First-principles data

MACE-MPA-0 (machine-learned potential) predicts that CaZn3O4 (space group P3m1) has a formation energy of -1.85 eV/atom.
vdW-DF-cx gives GaAl4 (space group No. 139) (remark: doubtful: it includes the strain energy of another functional's geometry) a formation energy of 0.00 eV/atom.
TPSS gives PbSrTi2O6 (space group No. 38) (remark: doubtful: it includes the strain energy of another functional's geometry) a formation energy of -2.77 eV/atom.
DFT (PBEsol) predicts that MnNiP (space group P-62m) has a formation energy of -0.63 eV/atom.
DFT (PBE) gives MgCd2ZnSe4 (space group No. 6) a formation energy of -0.78 eV/atom.
DFT (PBE) gives HfZrSnSe6 (space group No. 156) a formation energy of -0.74 eV/atom.
PBE+D3(BJ) predicts that W3MoS4Te4 (space group No. 6) has a formation energy of -0.46 eV/atom.
DFT-LDA gives GeH4 (space group Cmcm) a formation energy of 0.18 eV/atom.
PET-MAD-S 1.6 (machine-learned potential) gives Si2GeSn (space group No. 187) a formation energy of 0.12 eV/atom.
MACE-MPA-0 (machine-learned potential) gives HfZrTa2Si4 (space group No. 25) a formation energy of -0.38 eV/atom.
Experimentally, PdTe2 (P-3m1) has a formation enthalpy of -75.75 kJ/mol (298.15 K, solution calorimetry). DFT-LDA predicts that palladium ditelluride (space group No. 205) (remark: doubtful: it includes the strain energy of another functional's geometry) has a formation energy of -0.28 eV/atom.
DFT (PBE) gives scandium orthoniobate (space group No. 115) (remark: doubtful: it includes the strain energy of another functional's geometry) a formation energy of -2.94 eV/atom.